First-principles data

Calculations on v_Zn–v_O in InGaZnO4 in P2/m, No. 10 (with its cations ordered, on the O site with 2 Ga + 2 Zn neighbours at a mean 1.99 Å, net spin 0 μB at charge +2 and 1 μB at charge +1, in a metastable form at charge +1) with DFT-HSE06 (remark: one charge is never the lowest (negative U); such energies were too low in their lab check) yield a vertical optical ionization energy, electron to the conduction band, initial charge state +1 of 1.46 eV and a photon energy of vertical emission on hole capture at charge +1, if radiative of 1.56 eV.